Simulation summary

| compound | system | theory | remark | reaction entropy ΔS_r (298 K, 1 bar) [J/(mol K)] | zero-point energy correction to the reaction enthalpy [kJ mol⁻¹] |
|---|---|---|---|---|---|
| protolytic elimination of H2 from SiH2Cl2 + HI to form SiHCl2I in the gas phase | - | ωB97X-D3(BJ) | - | -19.8 | -6.9 |
| Ir(Me-amd)(CO)2 + SiH4 → IrH(Me-amd)(SiH3)(CO)2 (oxidative addition, gas phase) | Me-amd: N,N'-dimethylacetamidinate | ωB97X-D3(BJ) | - | -147.9 | 8.2 |
| gas-phase abstraction Ru(EtCp)(dmpd) + CH3 → Ru(CH3C(CH2)CHC(CH2)CH2)(EtCp) + CH4 | dmpd: 2,4-dimethylpentadienyl | ωB97X-D3(BJ) | - | 0.6 | 3.3 |
| gas-phase ligand exchange Pt(CH3)2(cod) + SiH2Cl2 → Pt(CH3)(cod)Cl + SiH2ClCH3 | cod: 1,5-cyclooctadiene | ωB97X-D3(BJ) | - | 10.5 | 1.1 |
| gas-phase ligand exchange Cu(acac)2 + SiH2Cl2 → CuH(acac) + SiHCl2OC(CH3)(CHC(CH3)(O)) | acac: acetylacetonate | ωB97X-D3(BJ) | - | 17.5 | -0.9 |
| MoOCl4 + Si2H6 → MoH(O)Cl3 + SiH3SiH2Cl (gas-phase ligand exchange) | - | ωB97X-D3(BJ) | - | 33.1 | 3.1 |
| protolytic elimination of HF from MoF6 + N2H4 to form Mo(NH2NH)F5 in the gas phase | - | ωB97X-D3(BJ) | - | -15.2 | -3.6 |
| the gas-phase reaction Hf(MeCp)2(CH3)2 + cyclo[OSiH2OSiH2] → Hf(OSiH2OSiH2CH3)(MeCp)2(CH3) | second reactant: a molecular model of a siloxane ring of two Si; surface modeled: silica | ωB97X-D3(BJ) | - | -150.4 | 6.3 |
| gas-phase reaction Hf(CH3)2Cp2 + Si(OH)(CH3)(OSiH3)2 → Hf(OSi(CH3)(OSiH3)2)(CH3)Cp2 + CH4 | second reactant: a molecular model of a silanol beside a methyl; surface modeled: a low-k organosilicate | ωB97X-D3(BJ) | - | -77.3 | 4.4 |
| gas-phase reaction MoO2Br2 + SiH3NHSiH3 → MoO(N(SiH3)2)(OH)Br2 | second reactant: a molecular model of an imide bridge; surface modeled: silicon nitride | ωB97X-D3(BJ) | - | -180.8 | 3.5 |
| IrF6 + SiH(CH3)3 → IrHF5 + SiF(CH3)3 (gas-phase ligand exchange) | - | ωB97X-D3(BJ) | - | 33.3 | -2.1 |
| the gas-phase abstraction Ru(C2H5)Cp(CO)2 + NH2 → Ru(CH3CH)Cp(CO)2 + NH3 | - | ωB97X-D3(BJ) | - | 11.7 | 2.1 |
| gas-phase protolysis Rh(acac)(cod) + HI → Rh(cod)I + Hacac | Hacac: acetylacetone (enol), acac: acetylacetonate, cod: 1,5-cyclooctadiene | ωB97X-D3(BJ) | - | 54.3 | 11.9 |
| the gas-phase reaction Ru(chd)(CO)2 + SiH3NHSiH3 → RuH(N(SiH3)2)(chd)(CO)2 | second reactant: a molecular model of an imide bridge; surface modeled: silicon nitride; chd: 1,3-cyclohexadiene | ωB97X-D3(BJ) | the new group bends back onto the metal, which a surface may not allow; a species has a lower, rearranged form | -197.2 | 0.2 |
| gas-phase reaction SiCl3(CH2CH2CH3) + SiF(OH)(OSiH3)2 → SiCl2(CH2CH2CH3)(OSiF(OSiH3)2) + HCl | second reactant: a molecular model of a silanol beside a fluoride; surface modeled: silica | ωB97X-D3(BJ) | - | -69.2 | -6.4 |
| the gas-phase protolysis NbCl5 + HCOOH → Nb(HCOO)Cl4 + HCl | - | ωB97X-D3(BJ) | - | -23.0 | -10.6 |
| insertion channel of the gas-phase SiF2 + AlCl3 reaction leading to Al(SiClF2)Cl2 | - | ωB97X-D3(BJ) | - | -142.2 | 6.9 |
| gas-phase oxygen transfer Ru(dmbd)(CO)2 + N2O → RuO(dmbd)(CO)2 + N2 | dmbd: 2,3-dimethylbutadiene | ωB97X-D3(BJ) | - | 5.0 | -7.4 |
| the gas-phase silylation Ti(N(CH3)2)4 + SiH4 → Ti(N(CH3)2)3(SiH3) + HN(CH3)2 | - | ωB97X-D3(BJ) | - | 27.8 | 12.6 |
| gas-phase oxidative addition Ru(PhEt) + HI → RuH(PhEt)I | PhEt: ethylbenzene | ωB97X-D3(BJ) (ωB97X-V for some structures) | - | -161.2 | 15.6 |
| gas-phase abstraction Pt(CH3)3Cp + OH → Pt(CH2)(CH3)2Cp + H2O | - | ωB97X-D3(BJ) | - | 6.6 | -3.4 |
| gas-phase oxidative addition Rh(C2H4)(acac) + SiH4 → RhH(C2H4)(SiH3)(acac) | acac: acetylacetonate | ωB97X-D3(BJ) | the bond is only partly broken in the product | -148.9 | 11.8 |
| gas-phase oxidative addition RhCp + NH3 → RhH(NH2)Cp | - | ωB97X-D3(BJ) | - | -153.9 | 5.0 |
| gas-phase reaction Ru(cyclo[CHCHCHCHN])(EtCp) + Si(OH)4 → Ru(cyclo[CHCHCHCHN])(OSi(OH)3) + EtCpH | second reactant: a molecular model of a silanol, in a model with no Si-H; surface modeled: silica; EtCpH: 1-ethylcyclopentadiene | ωB97X-D3(BJ) | the new group bends back onto the metal, which a surface may not allow | 19.7 | -2.0 |
| gas-phase ligand exchange Ni(CH2CHCH2)Cp + Al(CH3)3 → Ni(CH2CHCH2)(CH3) + Al(CH3)2Cp | - | ωB97X-D3(BJ) | - | 25.2 | -0.9 |
| the gas-phase ligand exchange AlF3 + Zn(C2H5)2 → Al(C2H5)F2 + Zn(C2H5)F | - | ωB97X-D3(BJ) | - | 12.0 | 0.6 |
| ScBr3 + AlH(CH3)2 → ScHBr2 + Al(CH3)2Br (gas-phase ligand exchange) | - | ωB97X-D3(BJ) | - | 14.4 | -2.0 |
| insertion channel of the gas-phase SiCl2 + GaF3 reaction leading to Ga(SiCl2F)F2 | - | ωB97X-D3(BJ) | - | -142.4 | 7.0 |
| gas-phase oxidative addition Rh(hfac)(CO)2 + SiH4 → RhH(SiH3)(hfac)(CO)2 | hfac: hexafluoroacetylacetonate | ωB97X-D3(BJ) | - | -132.3 | 5.8 |
| gas-phase ligand exchange Pt(acac)2 + SiH2Cl2 → Pt(acac)Cl + SiH2ClOC(CH3)(CHC(CH3)(O)) | acac: acetylacetonate | ωB97X-D3(BJ) | - | 64.0 | -5.8 |
| MoO2Br2 + Al(CH3)3 → MoO2(CH3)Br + Al(CH3)2Br (gas-phase ligand exchange) | - | ωB97X-D3(BJ) | - | 11.9 | 2.2 |
| the gas-phase reaction MoO2Br2 + SiF(OH)(OSiH3)2 → MoO2(OSiF(OSiH3)2)Br + HBr | second reactant: a molecular model of a silanol beside a fluoride; surface modeled: silica | ωB97X-D3(BJ) | - | -57.8 | -8.0 |